Calculated properties

Formula; Symmetry; System; Functional; Remark; Result
monoclinic HfO2; P21/c; Sr on Hf's site next to Ti on Hf's site, charge -1, spin 1/2, about C1 symmetry, nucleus: Sr with 7 O at 2.27 to 2.55 Å, part of the defect, 4.45 Å from the atom with the most spin; DFT-HSE06; "this charge is never the stable one; the isotropic part lacks core polarization"; "smallest-magnitude principal value of the ⁸⁷Sr hyperfine tensor -5.71 MHz; intermediate-magnitude principal value of the ⁸⁷Sr hyperfine tensor -5.74 MHz; largest-magnitude principal value of the ⁸⁷Sr hyperfine tensor -12.1 MHz"
O at the Σ3 (112)[1-10] symmetric tilt grain boundary in fcc Ir; -; interstitial, 1.38 solute atoms per nm²; LAK + Landauer transport; "the same calculation in r2SCAN missed its lab check on pure metals' clean boundaries; may not be converged"; "solute-induced increase in specific grain boundary resistance -0.014 fΩ m²; RA product 0.589 fΩ m²; mean reflection coefficient for electrons 53.6 %; Landauer G/A 0.9104 ×10¹⁵ S/m²"
bare MgO(100); -; "C atom (in a molecule with no bond to the surface; bonded to 3 C and Ru; one of 2 alike) of intact adsorbed Ru(EtCp)2, coverage 0.71 per nm²"; r2SCAN on r2SCAN+rVV10 geometries; -; "ground-state Bader charge of C -0.17 e; net Bader charge of the core-ionized carbon atom, core-hole charge included -1.21 e; number of electrons gained by the adsorbate on core-hole formation from Bader analysis, which overestimates the charge transfer 0.07"
H_O (one H on an O site) in amorphous Ga-Sn-Zn oxide with Ga:Sn:Zn = 1:2:4; -; -; DFT-HSE06; "a learned potential made the glass; not checked against measurements"; "reaction energy per H for filling the vacancy with H from H2(g), standard deviation over sites (q = 0 empty, q = +1 filled, EF at CBM) 0.32 eV; reaction energy per H for filling the vacancy with H from H2(g), standard deviation over sites (q = +2 empty, q = +1 filled, EF at CBM) 0.37 eV"
wurtzite GaN; P6_3mc; complex of a boron dopant on a gallium site and a beryllium dopant on a gallium site, charge 0, spin 1/2, about Cs symmetry, nucleus: Ga with 4 N at 1.95 Å, 4.5 Å from the atom with the most spin, mean of 2 alike; PBEsol on HSE06 geometries; the isotropic part lacks core polarization; "isotropic hyperfine parameter a(⁶⁹Ga) -6.20 MHz; ⁶⁹Ga anisotropic hyperfine parameter b (A∥ = a + 2b) 0.52 MHz"
m-ZrO2; -; gold dopant on a zirconium site, net spin 1 μB at charge -2 and 0 μB at charge -3, in a metastable form at charge -3; DFT-HSE06; "the host also self-traps holes; such energies were too low in their lab check"; "classical (Franck-Condon) emission energy for radiative hole capture at charge -3 2.17 eV; vertical hole photoionization energy of the defect in charge state -2 4.96 eV"
Ge; Fd-3m; ordered alloy with Ga on 1 of 16 Ge sites, neutral Ge15Ga cell of symmetry R3m, in tension along [111], other stresses relaxed; DFT-r2SCAN; -; "Cauchy stress at 1% tensile strain 1.26 GPa; Cauchy stress at 2.5% tensile strain 3.14 GPa; Cauchy stress at 5% tensile strain 6.10 GPa; Cauchy stress at 7.5% tensile strain 8.73 GPa; Cauchy stress at 10% tensile strain 11.0 GPa; Cauchy stress at 12.5% tensile strain 12.9 GPa"
cubic zinc-blende Al0.67Sc0.33N with 8.33% of the cations substituted by Mg and 8.33% by Si; -; stress-free, one quasi-random Al24Sc16Si4Mg4N48 cell; r2SCAN+rVV10; -; "average effective coordination number of Si 3.9; average length of bonds to Si 1.779 Å; average effective coordination number of N 3.6; average length of bonds to N 1.936 Å"